Calculated properties

Crystal; Symmetry; Case; Method; Remark; Result
rhombohedral ScMg₂SbO₆; R3, No. 146; -; DFT-r2SCAN; -; "ρ_calc 4.71 g cm⁻³; energy above the convex hull of competing phases -4 meV atom⁻¹; cohesive energy of the solid 5.45 eV per atom"
orthorhombic Al₃AgSc₄; Pmmm, No. 47; -; DFT-r2SCAN; -; "shear elastic modulus 40 GPa; Young's modulus E 103 GPa"
trigonal NiLaIO₆; P312, No. 149; -; DFT-r2SCAN; -; magnetic moment per atom 0.00 μB per atom
A15 triniobium germanide; -; (211) facet; DFT-r2SCAN; -; surface energy per unit area 1.99 J m-2
Nb2TeSe2; P21/m; -; DFT-r2SCAN; -; "shear elastic modulus 40 GPa; Young's modulus E 99 GPa"
orthorhombic AlSiCN; Pmc2₁, No. 26; -; the RPA on formation and cohesion (on r2SCAN's orbitals); -; "energy of formation from the elements within the RPA -0.78 eV per atom; atomisation energy per atom within the random phase approximation (RPA) 5.67 eV per atom"
hexagonal lithium barium orthophosphate; P6₃, No. 173; -; DFT-HSE06; -; calculated minimum vertical gap between the valence and conduction bands 6.63 eV
rhombohedral Mg₄TeSe₃; R3m, No. 160; -; r2SCAN+rVV10; -; "ρ_calc 3.45 g cm⁻³; energy above the convex hull of competing phases 37 meV atom⁻¹; cohesive energy of the solid 3.56 eV per atom"
elpasolite YNaRb₂F₆; -; -; DFT-r2SCAN; -; magnetic moment per atom 0.00 μB per atom
BaEr2CoO5; Immm; -; r2SCAN+U; 4f moments left out; magnetic moment per atom 0.00 μB per atom
L10 PdMn; P4/mmm, No. 123; -; DFT-r2SCAN; -; "ρ_calc 9.12 g cm⁻³; energy above the convex hull of competing phases -79 meV atom⁻¹; cohesive energy of the solid 4.21 eV per atom; DOS(EF) 0.11 per eV per atom"
triclinic WYSrBaO₆; P1̄, No. 2; -; DFT-r2SCAN; -; mean atomic volume 14.4 Å3/atom
orthorhombic NiSrF₄; Cmc2₁, No. 36; -; r2SCAN+U; -; "shear elastic modulus 31 GPa; Young's modulus E 82 GPa"
antiperovskite InTi₃C; Pm3̄m, No. 221; temperature: 300; Boltzmann equation in r2SCAN; "without scattering by electrons; metallic, and in good metals electrons carry most of the heat; the lattice part leaves out scattering by electrons, so may be too high"; "direction-averaged lattice contribution to the thermal conductivity at 300 K from Boltzmann transport theory at the r2SCAN level 16.55 W/mK; r2SCAN BTE phonon thermal conductivity κph in the direction of poorest heat conduction at 300 K 16.55 W/mK; ratio of κL in the most conductive direction to that in the least conductive at 300 K (Boltzmann transport, r²SCAN) 1.00"
tetragonal mercuric molybdate; I4₁/a, No. 88; -; DFT-r2SCAN; -; bulk modulus 100 GPa
Tm2Rh3In; P-3m1; -; DFT-r2SCAN; -; "ρ_calc 11.77 g cm⁻³; energy above the convex hull of competing phases 9 meV atom⁻¹; DOS(EF) 0.30 per eV per atom"
SrAg2GeS4; Ama2; -; DFT-r2SCAN; -; formation energy per atom -0.88 eV per atom
hexagonal Ga₂Cu₃Sc; P6₃/mmc, No. 194; -; DFT-r2SCAN; -; "strain at ultimate tensile strength (UTS) 8 %; ideal tensile strength in the [001] direction 9.34 GPa"
monoclinic Ca₂Si₅N₈; Cc, No. 9; -; DFT-r2SCAN; -; "shear elastic modulus 97 GPa; Young's modulus E 246 GPa"
monoclinic Fe₇Hf₂; C2/m, No. 12; -; r2SCAN+DMFT at 600 K with a fixed double counting; -; "magnetic-ion contribution to the states at the poorer edge of the DMFT gap (0 if there is no gap or a wide band sets it) 0.00 %; site-averaged persistent magnetic moment μ_Fe in DMFT 1.09 μ_B"
cubic dititanium carbide; -; -; r2SCAN, harmonic; -; "lowest Γ-point optical phonon frequency (r2SCAN, negative if imaginary) 224 cm-1; max. phonon frequency at q = 0 (r2SCAN, without NAC) 721 cm-1; ω_min at cell-doubling q-points (r2SCAN, negative if imaginary) 105 cm-1; frequency of the most unstable phonon mode from r2SCAN (negative, or 0 if all modes are stable) 0 cm-1; r²SCAN maximum phonon frequency ω_max 721 cm-1; r²SCAN mean phonon frequency 379 cm-1"
tetragonal RhMnLaSi₂; I4̄m2, No. 119; (116) facet; DFT-r2SCAN; -; surface energy per unit area 1.49 J m-2
orthorhombic Ag₄Sb₂O₅; Pnna, No. 52; -; DD-r2SCANH with spin-orbit coupling; -; difference between the lowest direct and fundamental band gaps (E_dir − Eg) in DD-r2SCANH 0.14 eV
monoclinic FeNi₃S₄; C2/m, No. 12; -; DFT-r2SCAN; -; formation energy per atom -0.47 eV per atom